WC predicts that a substitutional Y impurity at the Sr site (next to 2 Mg and 5 Zn) in orthorhombic ordered SrMg0.25Zn0.75 (Pmm2, no. 25) (1 in 16) (remark: doubtful: it includes the strain energy of another functional's geometry) has a substitution energy of 0.03 eV.